Q: What does r2SCAN on HSE06 geometries give for Fe_i in alpha-alumina [R-3c] (charge +1, spin 3/2, about Ci symmetry, nucleus: Al with 6 O at 1.84 to 1.98 Å, 3.68 Å from the atom with the most spin, mean of 2 alike) (remark: the isotropic part lacks core polarization)?
A: The isotropic ²⁷Al hyperfine coupling a is 3.13 MHz and the axial ²⁷Al hyperfine coupling b (A∥ = a + 2b) is 0.53 MHz.